Computed values

Calculations on Ba₂CoSbO₆ [I4/mmm, #139] with r2SCAN+U yield a first moment of the normalized barium partial phonon density of states of 117 cm^-1, a first moment of the normalized cobalt partial phonon density of states of 212 cm^-1, a first moment of the normalized antimony partial phonon density of states of 235 cm^-1 and a first moment of the normalized oxygen partial phonon density of states of 379 cm^-1.
With HSE06 with spin–orbit coupling, we obtain for CuAlTeS [I2₁2₁2₁, #24] a Seebeck coefficient S (undoped, DOS scattering, 900 K) of -904 uV/K.
With r2SCAN with spin–orbit coupling, we obtain for electron carriers in BaP₈ [P-1, #2] (remark: The undoped crystal's own electrons and holes change the coefficient by 10 μV/K or more up to 10¹⁸ per cm³ at 900 K, and the second set's often at heavier doping and lower temperature too. Those values hang on the gap, and on giving electrons and holes the same relaxation time. r2SCAN usually makes a gap too narrow. HSE06 gives these bands a gap of 1.44 eV) a S at carrier concentration 1e+18 cm⁻³ and T = 900 K of -532 uV/K, a S at carrier concentration 1e+19 cm⁻³ and T = 900 K of -482 uV/K, a S at carrier concentration 1e+20 cm⁻³ and T = 900 K of -290 uV/K and a S at carrier concentration 1e+21 cm⁻³ and T = 900 K of -118 uV/K.
With r2SCAN+rVV10, we obtain for K2Te2 [P-62m] (remark: without LO-TO splitting) a highest optical phonon frequency at Γ of 176 cm^-1.
With r2SCAN+rVV10, we obtain for TmAgTe2 [P-421m] (at 300 K) a lattice thermal conductivity along the a axis within a single 100 nm grain of 0.98 W/m·K, a single-grain lattice thermal conductivity κl (b axis, 100 nm grain) of 0.98 W/m·K and a c-axis κph within one 100 nm crystallite of 0.72 W/m·K.
With r2SCAN meta-GGA, we obtain for KHf₂(AsO₄)₃ [R-3c, #167] (remark: has imaginary modes) a maximum phonon frequency of 1027 cm^-1 and a frequency of the uppermost LO branch as q → 0 of 1027 cm^-1.
With HSE06 with spin–orbit coupling, we obtain for hole transport in wurtzite boron monophosphide a S at carrier concentration 1e+18 cm⁻³ and T = 300 K of 433 uV/K, a S at carrier concentration 1e+19 cm⁻³ and T = 300 K of 244 uV/K and a S at carrier concentration 1e+20 cm⁻³ and T = 300 K of 90 uV/K.
With r2SCAN meta-GGA, we obtain for Al₂CrS₄ [I-4, #82] (at 300 K) a median phonon MFP for thermal transport of 62 nm, a median vg of heat-carrying phonons of 2.8 km s⁻¹ and a κ-weighted median phonon relaxation time of 19 ps.
Calculations on electron carriers in ordered In₁.₅Al₀.₅F₃ [Fmmm, #69] with HSE06 with spin–orbit coupling yield a S at carrier concentration 1e+18 cm⁻³ and T = 900 K of -688 uV/K, a S at carrier concentration 1e+19 cm⁻³ and T = 900 K of -489 uV/K, a S at carrier concentration 1e+20 cm⁻³ and T = 900 K of -292 uV/K and a S at carrier concentration 1e+21 cm⁻³ and T = 900 K of -108 uV/K.
Calculations on SrGeIrO₆ [P-31c, #163] with HSE06 hybrid DFT yield an ε∞ of 4.93, a refractive index (RI) of 2.22, an optical anisotropy Δn of 0.520, a below-gap reflectance of 0.144 and an electronic polarizability of 16.4 Å³ per formula unit.
With r2SCAN+rVV10, we obtain for Hg₃Se₂Cl₂ [I2₁3, #199] a first moment of the normalized mercury partial phonon density of states of 69 cm^-1, a first moment of the normalized selenium partial phonon density of states of 158 cm^-1 and a first moment of the normalized chlorine partial phonon density of states of 122 cm^-1.
With r2SCAN meta-GGA, we obtain for rutile niobium(IV) oxide (remark: has imaginary modes; without LO-TO splitting) a highest optical phonon frequency at Γ of 652 cm^-1.